Calculated properties

Compound; Symmetry; Case; Theory; Remark; A_iso(⁶⁹Ga) [MHz]; ⁶⁹Ga anisotropic hyperfine parameter b (A∥ = a + 2b) [MHz]
monoclinic Ga2O3; -; substitutional phosphorus on the oxygen site, charge +2, spin 1/2, on the O site with 3 Ga at a mean 1.91 Å, about C1 symmetry, nucleus: Ga with 5 O at 1.92 to 2.09 Å and 1 P at 2.38 Å, 2.38 Å from the atom with the most spin; hybrid DFT (HSE06); "this charge is never the stable one; the isotropic part lacks core polarization"; 142; 13.7
GaN; -; substitutional cobalt on the gallium site, charge 0, spin 2, about Cs symmetry, nucleus: Ga with 4 N at 1.94 to 1.95 Å, 3.18 Å from the atom with the most spin, mean of 2 alike, the lower in isotropic coupling's size of 2 such; PBEsol on HSE06 geometries; "not a gapped ground state in this method; the isotropic part lacks core polarization"; 5.20; 1.25
InGaZnO4; P2/m, monoclinic; substitutional lithium on the zinc site, Ga and Zn ordered in rows, charge 0, spin 1/2, about C1 symmetry, nucleus: Ga with 5 O at 1.87 to 2.12 Å, 1.91 Å from the atom with the most spin; r2SCAN on HSE06 geometries; "the isotropic part lacks core polarization; in a test radical the isotropic part was over 25% off the all-electron value"; -79.5; -1.34
alpha-quartz SiO2; P3221; Ga on Si's site, charge +1, spin 1, about C1 symmetry, nucleus: Ga with 4 O at 1.74 to 1.93 Å, part of the defect, 1.89 Å from the atom with the most spin; hybrid DFT (HSE06); "HSE06, which gave the structure, may spread the hole too far; the isotropic part lacks core polarization"; -76.1; 1.29
GaP; -; complex of a phosphorus vacancy and a gallium vacancy, charge -1, spin 1/2, about Cs symmetry, nucleus: Ga with 4 P at 2.36 to 2.38 Å, 3.71 Å from the atom with the most spin, mean of 2 alike; hybrid DFT (HSE06); "this charge is never the stable one; the isotropic part lacks core polarization"; 29.5; 2.09
GaAs; -; complex of a hydrogen interstitial and a gallium vacancy, charge -1, spin 1/2, about Cs symmetry, nucleus: Ga with 4 As at 2.46 to 2.49 Å, 2.47 Å from the atom with the most spin, mean of 2 alike; r2SCAN on HSE06 geometries; "probably depends on the cell's size; the isotropic part lacks core polarization; in a test radical the isotropic part was over 25% off the all-electron value"; 13.4; 9.01
Si; -; complex of a silicon vacancy and a substitutional gallium impurity, charge -1, spin 1, about C3v symmetry, nucleus: Ga with 3 Si at 2.39 Å, part of the defect, 3.73 Å from the atom with the most spin; DD-PBE0 on HSE06 geometries; the isotropic part lacks core polarization; -11.9; -2.93